At the r2SCAN level, Ca3Pd2Ag in P4/mmm shows a bare conduction-electron plasma energy E_p of 5.08 eV, a lowest of the three principal unscreened plasma energies of 4.86 eV, a position of the lowest plasmon resonance of 10.09 eV, a plasmonic figure of merit −ε′/ε″ at 633 nm of 1.8, a solar absorptance of an opaque sample of 29 % and a T_lum (film thickness 10 nm) of 50 %.